Calculated properties

Compound  Symmetry  System  Method  Total magnetic moment per atom [Bohr magnetons per atom]
RbNaLiNiO2  I-4m2  on the lattice of KNaLiNiO2  AM05  0.2